Within r²SCAN+rVV10, the etch step (*Si)2(*SiF)Si• + COF2(g) → (*Si)2(*SiF)SiF + COF(g) (the dangling bond taking F from COF2) on Si(100)(2×1)-F, one F atop each dimer atom (surface unit cell of 1.18 nm²) is found to have a product-state length of the new Si-F bond of 1.60 Å.